First-principles data

amorphous InGaZnO4 (a-InGaZnO4), H on metal at interstitial H (charge -1) | LAK on r2SCAN geometries (remark: such values missed their lab check, which had only other elements; a learned potential made the glass; some sites aren't minima in HSE06; some sites include a lasting rearrangement of the glass; most sites probably have a lower form) | absolute ²H quadrupole coupling constant C_Q, averaged over 63 sites 0.064 MHz | ²H C_Q magnitude (min. of 63 sites) 0.025 MHz | ²H nuclear quadrupole coupling constant C_Q (absolute value, maximum over 63 sites) 0.108 MHz | 1σ scatter of absolute ²H C_Q values over 63 sites 0.017 MHz | size of the quadrupole coupling C_Q of ²H (mean over the 4 sites where it's bonded to 1 Ga) 0.076 MHz | size of the quadrupole coupling C_Q of ²H (mean over the 15 sites where it's bonded to 1 Ga and 1 Zn) 0.067 MHz